zinc blende indium arsenide in F-43m, $\mathrm{Pt_{In}}$ defect | HSE06 hybrid DFT (remark: this method missed its lab check on levels) | ZPL energy for hole capture by the 0 charge state 0.25 eV | relaxation energy for hole capture in charge state 0 0.14 eV | mean energy of the phonons coupled to hole capture by a centre of charge 0 17 meV | Huang–Rhys factor (lower bound) for hole capture in the 0 charge state 8.3 | classical hole capture barrier from the configuration coordinate diagram (initial charge 0) 0.02 eV